With DFT-r2SCAN, we obtain for IrOsBaB2 (I-4m2, No. 119) a modulus of rigidity (G) of 50 GPa and a tensile modulus of 129 GPa.
With r2SCAN+rVV10, we obtain for Rb8HfS4 (F-43m) a modulus of rigidity (G) of 2 GPa and a tensile modulus of 5 GPa.
With DFT-r2SCAN, we obtain for SnCu3P7 (P2_1/m, No. 11) a modulus of rigidity (G) of 53 GPa and a tensile modulus of 123 GPa.
With DFT-r2SCAN, we obtain for Ba3Bi4O12 (Im-3m) a modulus of rigidity (G) of 74 GPa and a tensile modulus of 185 GPa.
Calculations on TiRh2PbO6 (C2/m, No. 12) with DFT-r2SCAN yield a modulus of rigidity (G) of 40 GPa and a tensile modulus of 107 GPa.
With DFT-r2SCAN, we obtain for AlMo2Si3 (P3_112, No. 151) a modulus of rigidity (G) of 157 GPa and a tensile modulus of 375 GPa.
With r2SCAN+U, we obtain for Co2MgBi2O8 (C2/m, No. 12) a modulus of rigidity (G) of 42 GPa and a tensile modulus of 113 GPa.
Calculations on Pt3NiS4 (P4_2/m, No. 84) with DFT-r2SCAN yield a modulus of rigidity (G) of 52 GPa and a tensile modulus of 140 GPa.
With DFT-r2SCAN, we obtain for Sc6O5N (C2/m, No. 12) a modulus of rigidity (G) of 126 GPa and a tensile modulus of 309 GPa.
With DFT-r2SCAN, we obtain for Ga4CoN5 (P3m1, No. 156) a modulus of rigidity (G) of 99 GPa and a tensile modulus of 253 GPa.
Calculations on Tl2SrTiSe4 (P21212) with r2SCAN+rVV10 yield a modulus of rigidity (G) of 10 GPa and a tensile modulus of 28 GPa.
Calculations on ordered CuSiAs1.5P0.5 (Pmn2_1, No. 31) with DFT-r2SCAN yield a modulus of rigidity (G) of 35 GPa and a tensile modulus of 93 GPa.
With DFT-r2SCAN, we obtain for CdLi2Cl4 (P4_122, No. 91) a modulus of rigidity (G) of 12 GPa and a tensile modulus of 32 GPa.
Calculations on RbKNi4Co2O12 (C2/m) with r2SCAN+U yield a modulus of rigidity (G) of 40 GPa and a tensile modulus of 101 GPa.
Calculations on CrP (P-6m2) with DFT-r2SCAN yield a modulus of rigidity (G) of 141 GPa and a tensile modulus of 346 GPa.
With r2SCAN+rVV10, we obtain for NaIrSe2 (R-3m) a modulus of rigidity (G) of 36 GPa and a tensile modulus of 91 GPa.
Calculations on TiNb2O6 (P42/mnm) with DFT-r2SCAN yield a modulus of rigidity (G) of 97 GPa and a tensile modulus of 257 GPa.
Calculations on NiMgGe (P4/nmm, No. 129) with DFT-PBEsol yield a modulus of rigidity (G) of 37 GPa and a tensile modulus of 97 GPa.
With r2SCAN+rVV10, we obtain for Bi6LaSr7Br2 (Cm, No. 8) a modulus of rigidity (G) of 15 GPa and a tensile modulus of 38 GPa.
Calculations on Zr7N6H2 (R-3m, No. 166) with DFT-r2SCAN yield a modulus of rigidity (G) of 132 GPa and a tensile modulus of 333 GPa.
With r2SCAN+rVV10, we obtain for Al2Ge7Se (I-4m2, No. 119) a modulus of rigidity (G) of 45 GPa and a tensile modulus of 111 GPa.
Calculations on MAX-phase GaNb2C with DFT-PBEsol yield a modulus of rigidity (G) of 115 GPa and a tensile modulus of 287 GPa.
Calculations on BiGeTe3 (P-31m, No. 162) with r2SCAN+rVV10 yield a modulus of rigidity (G) of 13 GPa and a tensile modulus of 33 GPa.
Calculations on Ta7DyO19 (P-6c2, No. 188) with DFT-r2SCAN yield a modulus of rigidity (G) of 58 GPa and a tensile modulus of 159 GPa.
Calculations on AlLiK4O4 (Pbca, No. 61) with DFT-r2SCAN yield a modulus of rigidity (G) of 20 GPa and a tensile modulus of 51 GPa.
With r2SCAN+rVV10, we obtain for W2AsTe4 (P-3m1, No. 164) a modulus of rigidity (G) of 31 GPa and a tensile modulus of 72 GPa.
With DFT-r2SCAN, we obtain for Ga2PtGeS4 (P1, No. 1) a modulus of rigidity (G) of 47 GPa and a tensile modulus of 116 GPa.
With DFT-r2SCAN, we obtain for TcNb5Hf2 (Pmm2, No. 25) a modulus of rigidity (G) of 56 GPa and a tensile modulus of 151 GPa.
With DFT-r2SCAN, we obtain for LaSbSiO6 (P6_322, No. 182) a modulus of rigidity (G) of 63 GPa and a tensile modulus of 168 GPa.
With DFT-r2SCAN, we obtain for TiAl2MgN4 (Pmn2_1, No. 31) a modulus of rigidity (G) of 88 GPa and a tensile modulus of 226 GPa.
Calculations on KZnAl2P3 (Ama2) with DFT-r2SCAN yield a modulus of rigidity (G) of 23 GPa and a tensile modulus of 61 GPa.
With DFT-PBEsol, we obtain for Bi4Ra3O12 (Cmmm, No. 65) a modulus of rigidity (G) of 67 GPa and a tensile modulus of 167 GPa.